Computed values

ZnAl2GeSe6 (P2) | r2SCAN+rVV10 | enthalpy of formation: -0.8 eV atom⁻¹
AlSeF7 (P1) | r²SCAN | density: 2.95 g/cm³ | E_hull (compound itself excluded from the hull): 42 meV per atom | E_coh: 4.04 eV atom⁻¹
Ca4Nd4Cu3Al2O16 (I4/mmm) | r²SCAN | enthalpy of formation: -2.9 eV atom⁻¹
ZrB3 (P-3m1) | r²SCAN | density: 5.18 g/cm³ | E_hull (compound itself excluded from the hull): 127 meV per atom | E_coh: 6.74 eV atom⁻¹ | density of states at the Fermi level: 0.10 per eV per atom